DFT results

1. Co-Ag-Cu compound CoAg4Cu5 (P3m1): DFT (PBEsol) formation energy per atom 0.16 eV per atom
2. calcium iron nickel arsenide (CaFe6Ni3As5) (P63/mmc): DFT (PBE) formation energy per atom -0.25 eV per atom